Q: What does r2SCAN+rVV10 give for RbZrS2F [P21/m]?
A: The F 2p orbital occupancy per atom is 5.6 and the barycentre of the filled part of the F 2p band referenced to the valence band edge E_v is -4.56 eV.

Task: estimate the r2SCAN meta-GGA result for As2K6O23U5 [P2_1/c].
Answer: As 4s orbital occupancy per atom 0.5, barycentre of the filled part of the As 4s band referenced to the valence band edge E_v -8.45 eV, As 4p orbital occupancy per atom 1.2, barycentre of the filled part of the As 4p band referenced to the valence band edge E_v -4.91 eV, O 2p orbital occupancy per atom 4.6 and barycentre of the filled part of the O 2p band referenced to the valence band edge E_v -2.41 eV